First-principles data

* La2VIr4Si3 (space group P-4m2), neutral Ir interstitial, 30-atom cell, from the pure elements: PET-OMat-S (machine-learned potential) (remark: doubtful) formation energy 2.7 eV
* RhPdBaGe2 (space group No. 119), neutral H interstitial (H_i), vs. pure elements, 25 atoms/cell: PBEsol formation energy 0.3 eV
* Au6Mg (space group No. 123), neutral Au vacancy (V_Au) (8-fold site), in the magnesium-rich limit, using a cell of 28 atoms: HSE06 (remark: doubtful: it includes the strain energy of another functional's geometry) formation energy 0.6 eV
* ZnAuZr2 (space group No. 139), neutral Zn vacancy (V_Zn), vs. pure elements, 32 atoms/cell: r²SCAN formation energy 1.9 eV
* TiGaCr3Se8 (space group No. 160), neutral Ga interstitial (Ga_i), vs. pure elements, 26 atoms/cell: r2SCAN+rVV10 (remark: doubtful: it includes the strain energy of another functional's geometry) formation energy 1.0 eV
* HgTl2Se2 (space group No. 14), neutral Se vacancy (V_Se), vs. pure elements, 30 atoms/cell: PET-OMat-S (machine-learned potential) formation energy 0.8 eV
* Al5CoSc (space group No. 123), neutral Al antisite on the Sc site (Al_Sc), vs. pure elements, 28 atoms/cell: rev-vdW-DF2 (remark: doubtful: it includes the strain energy of another functional's geometry) formation energy 2.9 eV
* CaLiAs (space group No. 129), neutral Ca antisite on the Li site (Ca_Li), vs. pure elements, 24 atoms/cell: LDA (remark: doubtful: it includes the strain energy of another functional's geometry) formation energy 1.1 eV